Calculated properties

We ran rVV10 on a nanosheet of monoclinic ZrICl (#12) (number of layers: 2) and found that its electron affinity (EA) is 3.7 eV.